DFT results

Compound  Symmetry  Theory  Remark  mh* (harmonic average over directions) [m_e]
In1 N3 Y2  P-3m1  DFT (LDA)  doubtful  0.567
Bi2FeAlO6  R3  DFT-PBE  not the ground state; doubtful  4.325